Calculated properties

DFT (LDA) run on BeCdGe2P4 (I-4) (remark: doubtful: it includes the strain energy of another functional's geometry) finished: E_f = -0.1 eV per atom
mBEEF run on L12 Rh3Ta finished: E_f = -0.7 eV per atom
DFT (r2SCAN) run on CGe6Si6Zr (R3m) finished: E_f = 0.2 eV per atom
rMS-RPBEl run on PtLi7 (Fm-3m) (remark: doubtful: it includes the strain energy of another functional's geometry) finished: E_f = -0.1 eV per atom